(100) HfF$_4$ with one additional HfF$_4$ unit, reaction Hf(CO)* + CO(g) → Hf(CO)2* at the added Hf atom (originally bonded to 6 F), 1.52 nm² cell by HSE06-D3(BJ)//r2SCAN+rVV10 (remark: not checked against measurements) → ligand uptake energy (negative = exothermic) -0.31 eV